{"compound": "amorphous-phase InGaZnO4", "system": "O atom (bonded to 1 In, 1 Ga and 1 Zn; 3.06 Å from the defect) at interstitial H (charge -1; as H on metal; nearest metals Zn at 1.7 Å, Zn at 1.7 Å, Ga at 2.8 Å, Zn at 3.4 Å and Ga at 3.5 Å)", "method": "r²SCAN", "remark": "such values missed their lab check; a learned potential made the glass; usually not the lowest form at this charge; includes a lasting rearrangement of the glass", "NQCC C_Q for ¹⁷O [MHz]": 5.59, "asymmetry ηQ of the quadrupole coupling tensor": 0.40}
{"compound": "amorphous ternary oxide containing gallium and zinc in a mole ratio of 1 to 2", "system": "O atom (bonded to 1 Ga and 2 Zn; 2.75 Å from the defect) at an O vacancy (charge 0; the missing O was bonded to 4 Zn; nearest metals Zn at 1.5 Å, Zn at 1.5 Å, Zn at 1.8 Å, Ga at 2.9 Å and Zn at 3.0 Å)", "method": "LAK on r²SCAN geometries", "remark": "such values missed their lab check; a learned potential made the glass", "NQCC C_Q for ¹⁷O [MHz]": 4.60}
{"compound": "amorphous ternary oxide containing indium and gallium in a mole ratio of 1 to 5", "system": "O atom (bonded to 3 Ga at 1.85 to 1.95 Å), defect-free, melt-quenched sample 2", "method": "r²SCAN", "remark": "such values missed their lab check; a learned potential made the glass", "NQCC C_Q for ¹⁷O [MHz]": 5.68, "asymmetry ηQ of the quadrupole coupling tensor": 0.28}
{"compound": "amorphous indium gallium zinc oxide with an atomic ratio of In:Ga:Zn = 4:1:1", "system": "O atom (bonded to 1 Ga and 3 Zn; 3.29 Å from the defect) at an O vacancy (charge +2; the missing O was bonded to 1 In, 1 Ga and 2 Zn; nearest metals In at 2.3 Å, Zn at 2.4 Å, Zn at 2.5 Å, Ga at 3.1 Å and Zn at 3.2 Å)", "method": "r²SCAN", "remark": "such values missed their lab check; a learned potential made the glass; includes a lasting rearrangement of the glass", "NQCC C_Q for ¹⁷O [MHz]": 2.21, "asymmetry ηQ of the quadrupole coupling tensor": 0.69}
{"compound": "amorphous indium gallium zinc oxide with an atomic ratio of In:Ga:Zn = 2:3:1", "system": "O atom (bonded to 2 Ga and 2 Zn; 2.66 Å from the defect) at an O vacancy holding one H (charge +1; as H on metal; the missing O was bonded to 1 In and 2 Ga; nearest metals Ga at 2.0 Å, In at 2.0 Å, Ga at 2.4 Å, Ga at 3.5 Å and Zn at 3.5 Å)", "method": "r²SCAN", "remark": "such values missed their lab check; a learned potential made the glass", "NQCC C_Q for ¹⁷O [MHz]": -2.11, "asymmetry ηQ of the quadrupole coupling tensor": 0.61}
{"compound": "amorphous indium gallium zinc oxide with an atomic ratio of In:Ga:Zn = 2:1:1", "system": "O atom (of a hydroxyl; neighbours Zn at 2.10 Å (which has 4 O), In at 2.21 Å (5 O), In at 2.28 Å (5 O); H at 1.007 Å; 1.01 Å from the defect) at interstitial H (charge +1; as a hydroxyl; nearest metals Ga at 2.5 Å, Zn at 2.6 Å, In at 2.7 Å, Zn at 2.8 Å and In at 3.0 Å)", "method": "HSE06 on r²SCAN geometries", "remark": "such values missed their lab check; a learned potential made the glass; includes a lasting rearrangement of the glass; the sign means little, as η is near 1", "NQCC C_Q for ¹⁷O [MHz]": 4.08, "asymmetry ηQ of the quadrupole coupling tensor": 0.81}
{"compound": "amorphous ternary oxide containing indium and gallium in a mole ratio of 1 to 2", "system": "O atom (bonded to 1 In and 2 Ga; 3.48 Å from the defect) at an O vacancy (charge 0; the missing O was bonded to 1 In and 3 Ga; nearest metals In at 1.8 Å, Ga at 1.9 Å, Ga at 2.3 Å, Ga at 2.3 Å and Ga at 3.2 Å)", "method": "LAK on r²SCAN geometries", "remark": "such values missed their lab check; a learned potential made the glass", "NQCC C_Q for ¹⁷O [MHz]": 4.21}
{"compound": "amorphous-phase In2O3", "system": "O atom (bonded to 4 In; 3.21 Å from the defect) at interstitial H (charge -1; as a hydroxyl; nearest metals In at 2.4 Å, In at 2.5 Å, In at 2.6 Å, In at 2.8 Å and In at 3.1 Å)", "method": "LAK on r²SCAN geometries", "remark": "such values missed their lab check; a learned potential made the glass; the structure isn't a minimum in HSE06; metals trap two of the electrons, and in HSE06 such forms are almost never as stable as charge +1; includes a lasting rearrangement of the glass", "NQCC C_Q for ¹⁷O [MHz]": -1.52}
{"compound": "amorphous ternary oxide containing indium and zinc in a mole ratio of 5 to 1", "system": "O atom (bonded to 1 In and 2 Zn; 3.09 Å from the defect) at an O vacancy holding one H (charge +1; as H on metal; the missing O was bonded to 1 In and 2 Zn; nearest metals In at 1.8 Å, Zn at 2.1 Å, Zn at 2.7 Å, In at 3.6 Å and In at 3.6 Å)", "method": "r²SCAN", "remark": "such values missed their lab check; a learned potential made the glass", "NQCC C_Q for ¹⁷O [MHz]": 3.44, "asymmetry ηQ of the quadrupole coupling tensor": 0.29}
{"compound": "amorphous indium gallium zinc oxide with an atomic ratio of In:Ga:Zn = 1:1:2", "system": "O atom (bonded to 1 In, 1 Ga and 2 Zn at 1.86 to 2.26 Å), defect-free, melt-quenched sample 2", "method": "r²SCAN with semicore states", "remark": "such values missed their lab check; a learned potential made the glass", "NQCC C_Q for ¹⁷O [MHz]": -3.46}
{"compound": "amorphous ternary oxide containing indium and gallium in a mole ratio of 3 to 1", "system": "O atom (bonded to 4 In; 2.69 Å from the defect) at interstitial H (charge +1; as a hydroxyl; nearest metals Ga at 2.3 Å, In at 2.6 Å, In at 2.8 Å, In at 3.0 Å and In at 3.0 Å)", "method": "r²SCAN", "remark": "such values missed their lab check; a learned potential made the glass", "NQCC C_Q for ¹⁷O [MHz]": 1.88, "asymmetry ηQ of the quadrupole coupling tensor": 0.62}
{"compound": "amorphous In-Ga-Zn oxide (In:Ga:Zn = 1:1:4)", "system": "O atom (bonded to 2 In and 2 Zn at 2.01 to 2.22 Å), defect-free, quenched sample 1", "method": "LAK on r²SCAN geometries", "remark": "such values missed their lab check; a learned potential made the glass", "NQCC C_Q for ¹⁷O [MHz]": 1.95}
{"compound": "amorphous In-Ga-Zn oxide (In:Ga:Zn = 5:1:3)", "system": "O atom (bonded to 4 In; to 3 In and 1 Zn without the defect; 3.42 Å from the defect) at interstitial H (charge -1; as a hydroxyl; nearest metals Ga at 2.4 Å, In at 2.4 Å, In at 2.7 Å, Ga at 2.9 Å and In at 2.9 Å)", "method": "HSE06 on r²SCAN geometries", "remark": "such values missed their lab check; a learned potential made the glass; the structure isn't a minimum in HSE06; metals trap two of the electrons, and in HSE06 such forms are almost never as stable as charge +1; includes a lasting rearrangement of the glass", "NQCC C_Q for ¹⁷O [MHz]": -2.11}
{"compound": "amorphous indium gallium zinc oxide with an atomic ratio of In:Ga:Zn = 2:1:2", "system": "O atom (bonded to 1 In and 2 Ga; 3.26 Å from the defect) at an O vacancy holding two H (charge +2; as one H on metal and a hydroxyl; the missing O was bonded to 2 In, 1 Ga and 1 Zn; nearest metals Zn at 1.9 Å, In at 2.2 Å, Ga at 2.4 Å, In at 2.6 Å and Zn at 3.2 Å)", "method": "LAK on r²SCAN geometries", "remark": "such values missed their lab check; a learned potential made the glass", "NQCC C_Q for ¹⁷O [MHz]": -2.74}
{"compound": "amorphous indium gallium zinc oxide with an atomic ratio of In:Ga:Zn = 2:2:1", "system": "O atom (bonded to 4 In; 2.82 Å from the defect) at interstitial H (charge -1; as H on metal; nearest metals Zn at 1.6 Å, In at 2.0 Å, In at 3.3 Å, Ga at 3.4 Å and In at 3.6 Å)", "method": "HSE06 on r²SCAN geometries", "remark": "such values missed their lab check; a learned potential made the glass; usually not the lowest form at this charge; includes a lasting rearrangement of the glass", "NQCC C_Q for ¹⁷O [MHz]": 1.44}
{"compound": "amorphous ternary oxide containing indium and zinc in a mole ratio of 1 to 3", "system": "O atom (bonded to 4 Zn; 2.86 Å from the defect) at interstitial H (charge -1; as H on metal; nearest metals Zn at 1.7 Å, Zn at 1.8 Å, In at 2.7 Å, Zn at 2.7 Å and Zn at 2.9 Å)", "method": "HSE06 on r²SCAN geometries", "remark": "such values missed their lab check; a learned potential made the glass; usually not the lowest form at this charge; the sign means little, as η is near 1", "NQCC C_Q for ¹⁷O [MHz]": 2.26}
{"compound": "amorphous ternary oxide containing indium and zinc in a mole ratio of 1 to 2", "system": "O atom (bonded to 1 In and 3 Zn; to 2 In and 2 Zn without the defect; 1.89 Å from the defect) at an O vacancy holding one H (charge -1; as H on metal; the missing O was bonded to 2 In and 2 Zn; nearest metals Zn at 1.9 Å, Zn at 2.0 Å, In at 2.2 Å, In at 2.4 Å and Zn at 3.3 Å)", "method": "LAK on r²SCAN geometries", "remark": "such values missed their lab check; a learned potential made the glass; it may ionize in a larger cell; metals trap two of the electrons, and in HSE06 such forms are almost never as stable as charge +1; the sign means little, as η is near 1", "NQCC C_Q for ¹⁷O [MHz]": 3.23}
{"compound": "amorphous indium gallium zinc oxide with an atomic ratio of In:Ga:Zn = 3:1:2", "system": "O atom (bonded to 2 In and 2 Zn; 3.76 Å from the defect) at an O vacancy holding one H (charge -1; as H on metal; the missing O was bonded to 3 In; nearest metals In at 1.5 Å, In at 2.2 Å, Ga at 2.5 Å, In at 2.7 Å and In at 3.5 Å)", "method": "r²SCAN", "remark": "such values missed their lab check; a learned potential made the glass; it may ionize in a larger cell; metals trap two of the electrons, and in HSE06 such forms are almost never as stable as charge +1; includes a lasting rearrangement of the glass", "NQCC C_Q for ¹⁷O [MHz]": -2.50, "asymmetry ηQ of the quadrupole coupling tensor": 0.87}
{"compound": "amorphous ternary oxide containing indium and zinc in a mole ratio of 2 to 1", "system": "O atom (bonded to 3 In and 1 Zn; 2.68 Å from the defect) at an O vacancy holding one H (charge -1; as H on metal; the missing O was bonded to 3 In and 1 Zn; nearest metals In at 1.8 Å, In at 2.0 Å, Zn at 2.1 Å, In at 3.2 Å and In at 3.4 Å)", "method": "LAK on r²SCAN geometries", "remark": "such values missed their lab check; a learned potential made the glass; it may ionize in a larger cell; metals trap two of the electrons, and in HSE06 such forms are almost never as stable as charge +1; includes a lasting rearrangement of the glass", "NQCC C_Q for ¹⁷O [MHz]": -1.30}
{"compound": "amorphous indium gallium zinc oxide with an atomic ratio of In:Ga:Zn = 1:3:6", "system": "O atom (bonded to 1 Ga and 3 Zn; 3.91 Å from the defect) at interstitial H (charge -1; as a hydroxyl; nearest metals Ga at 2.3 Å, Zn at 2.4 Å, Zn at 2.7 Å, Zn at 2.8 Å and In at 3.0 Å)", "method": "LAK on r²SCAN geometries", "remark": "such values missed their lab check; a learned potential made the glass; metals trap two of the electrons, and in HSE06 such forms are almost never as stable as charge +1", "NQCC C_Q for ¹⁷O [MHz]": 3.03}
{"compound": "amorphous ternary oxide containing indium and zinc in a mole ratio of 1 to 5", "system": "O atom (neighbours Zn at 1.93 Å (which has 4 O), Zn at 1.96 Å (4 O), In at 2.12 Å (5 O); 2.46 Å from the defect) at interstitial H (charge -1; as H on metal; nearest metals Zn at 1.6 Å, Zn at 1.7 Å, Zn at 2.7 Å, Zn at 2.8 Å and In at 2.8 Å)", "method": "LAK on r²SCAN geometries", "remark": "such values missed their lab check; a learned potential made the glass; usually not the lowest form at this charge", "NQCC C_Q for ¹⁷O [MHz]": 2.30, "asymmetry ηQ of the quadrupole coupling tensor": 0.82}
{"compound": "amorphous indium gallium zinc oxide with an atomic ratio of In:Ga:Zn = 10:1:1", "system": "O atom (bonded to 4 In at 2.09 to 2.22 Å), defect-free, melt-quenched sample 4", "method": "r²SCAN with semicore states", "remark": "such values missed their lab check; a learned potential made the glass", "NQCC C_Q for ¹⁷O [MHz]": -2.08}
{"compound": "amorphous In-Ga-Zn oxide (In:Ga:Zn = 3:2:1)", "system": "O atom (bonded to 2 In and 2 Ga; 3.50 Å from the defect) at an O vacancy holding two H (charge +2; as one H on metal and a hydroxyl; the missing O was bonded to 2 In, 1 Ga and 1 Zn; nearest metals Ga at 1.9 Å, Zn at 2.4 Å, In at 2.7 Å, In at 3.0 Å and In at 3.7 Å)", "method": "HSE06 on r²SCAN geometries", "remark": "such values missed their lab check; a learned potential made the glass; the sign means little, as η is near 1", "NQCC C_Q for ¹⁷O [MHz]": -3.28}
{"compound": "amorphous ternary oxide containing indium and gallium in a mole ratio of 1 to 1", "system": "O atom (bonded to 3 In and 1 Ga; 3.82 Å from the defect) at interstitial H (charge +1; as a hydroxyl; nearest metals In at 2.6 Å, Ga at 2.8 Å, In at 2.8 Å, Ga at 3.0 Å and Ga at 3.0 Å)", "method": "r²SCAN", "remark": "such values missed their lab check; a learned potential made the glass; the sign means little, as η is near 1", "NQCC C_Q for ¹⁷O [MHz]": 2.40, "asymmetry ηQ of the quadrupole coupling tensor": 0.93}